BaAu (space group Pnma) was studied in PBEsol, where its density of states within about 0.4 eV of the Fermi energy equals 0.638 states/eV per atom.